compound	symmetry	method	remark	bulk modulus K [GPa]
SnTi₃C	Pm-3m	PBEsol	-	162
K3Na2I5	Immm	PBEsol	-	14
Mn₇As₄	P-6m2	PET-OMat-S (machine-learned potential)	-	107
CdBa₂P₂	Cmc2₁	PBEsol	-	43
Ta2Ru3Al	P4/mmm	MACE-MPA-0 (machine-learned potential)	-	259
Cu₄NiCo₇	P3m1	PBEsol	-	210
GaZnScCa	F-43m	PET-OMat-S (machine-learned potential)	-	52
Ga₃In₃P₂Sb₃As	P1	MACE-MPA-0+D3(BJ) (machine-learned potential)	-	58
AgNi₂Pd₃V₆	C2/m	PBEsol	-	213
BeSiAs₂	Pmn2₁	r²SCAN	-	81
V₄SeS₃	Pm	PET-OMat-S (machine-learned potential)	-	122
GaIn₂ScO₆	R3	SevenNet-0 (machine-learned potential)	-	163
AuPd₂Zr	I4/mmm	PBEsol	-	189
Pt2Ni3Si2	C2/m	PBEsol	-	230
Al₆ScZrHf₂	C2	PET-OMat-S (machine-learned potential)	-	101
Fe₄RuTi₅	P4/mmm	PBEsol	-	215
Hf4Co2SnSb	P-1	PET-OMat-S (machine-learned potential)	-	114
Co3CuAl2	P4mm	PBEsol	-	183
In₄Cu₃Mn	I4/mmm	PBEsol	-	93
Ir₆VNb	P-6m2	MACE-MPA-0 (machine-learned potential)	-	339
Cu₂YCaGe₂	P-3m1	PET-OMAD-S (machine-learned potential)	-	70
Ni₂VTiSi₂Ge₂	Fmmm	MACE-MPA-0 (machine-learned potential)	doubtful: it relaxed to a cell whose proportions differ from the given one's by over 8%	160
Ni₃La₂Ge	P-6m2	PBEsol	-	97
Ni3AgSn2Bi	Cm	PET-OMat-S (machine-learned potential)	-	95
Au₂Ta	Cmmm	PBEsol	-	218
Ta4NbC4	I4/m	PET-OMat-S (machine-learned potential)	-	277
InPdTi	P-62m	SevenNet-l3i5 (machine-learned potential)	-	122
Zr6FeCo5	Cmmm	PBEsol	-	146
shandite-type In₂Rh₃S₂	-	r²SCAN	-	111
In₂CuPd₈	C2/m	SevenNet-l3i5 (machine-learned potential)	-	130
Pb4Hg4Se7S	P3m1	PET-MAD-S 1.6 (machine-learned potential)	-	39
Ru₅Ti₄Si	P4/mmm	PBEsol	-	244